1. TiSeS [Pnma], (001) surface: GGA-PBEsol specific surface energy 0.04 J/m²
2. Tl2TiF6 [P-3m1], (0001) surface: r²SCAN+U+rVV10 specific surface energy 0.27 J/m²
3. hexagonal CuPt2B(20-21) surface [P63/mmc]: r²SCAN specific surface energy 1.35 J/m²
4. tetragonal barium dioxide(001) surface: r²SCAN specific surface energy 0.34 J/m²
5. Ti3Si2 [P4/mbm], (221) surface: r²SCAN specific surface energy 2.26 J/m²
6. CaNi4B [P6/mmm], (20-21) surface, no spin: r²SCAN specific surface energy 1.94 J/m²
7. normal spinel manganese gallium oxide(331) surface: r²SCAN+U (remark: may be polar) specific surface energy 1.60 J/m²
8. monoclinic Sn7Al16ZnO32(201) surface [Pm]: r²SCAN (remark: may be polar) specific surface energy 1.24 J/m²
9. tetragonal In2Mg29Te32(110) surface [P-42m]: r²SCAN+rVV10 (remark: may be polar) specific surface energy 0.51 J/m²
10. TaNb [P42/mmc], (112) surface: r²SCAN specific surface energy 2.50 J/m²
11. orthorhombic nickel digermanide (NiGe2) [Cmce], (311)-oriented surface, no spin: r²SCAN specific surface energy 0.85 J/m²
12. triclinic Mo5TaHTe8(100) surface [P-1]: r²SCAN specific surface energy 0.30 J/m²
13. Sc3Rh5B2 [P4/mbm], (111) surface: r²SCAN specific surface energy 2.25 J/m²
14. HfTi2N3 [Cmcm], (001) surface: r²SCAN specific surface energy 1.49 J/m²
15. Pt9Al [P-62m], (0001) surface: r²SCAN specific surface energy 1.49 J/m²
16. cubic bismuth orthoborate (BiBO3) [P213], (100)-oriented surface: r²SCAN specific surface energy 0.36 J/m²
17. monoclinic Na3BO4(001) surface [P21/c]: r²SCAN (remark: perhaps lowered by a distortion) specific surface energy 0.54 J/m²
18. Nb4Pt4In3Ga [P-43m], (310) surface: r²SCAN+rVV10 specific surface energy 2.48 J/m²
19. tetragonal TiHfTe(001) surface [P4/nmm]: optB86b-vdW specific surface energy 0.26 J/m²
20. hexagonal IrRh(0001) surface [P-6m2]: r²SCAN specific surface energy 2.30 J/m²
21. orthorhombic Ga2PtZr(041) surface [Cmcm]: r²SCAN specific surface energy 1.49 J/m²
22. monoclinic CuLiSi2B12(010) surface [C2/m]: r²SCAN (remark: may be polar) specific surface energy 2.30 J/m²
23. GaZr4P2Te4 [P2/m], (001) surface: r²SCAN specific surface energy 0.05 J/m²
24. monoclinic Ag4PbHgZn4As6O24(22-1) surface [C2]: r²SCAN (remark: may be polar) specific surface energy 0.55 J/m²